First-principles data

| Crystal | System | Theory | Remark | ²⁷Al isotropic hyperfine coupling constant [MHz] | ²⁷Al anisotropic hyperfine constant b (A∥ = a + 2b) [MHz] |
|---|---|---|---|---|---|
| aluminium nitride (AlN) | yttrium-zinc pair (Y_Al–Zn_Al), charge +1, spin 1, about C1 symmetry, nucleus: Al with 4 N at 1.85 to 1.88 Å, 1.87 Å from the atom with the most spin | DFT-HSE06 | the isotropic part lacks core polarization | -12.6 | 0.42 |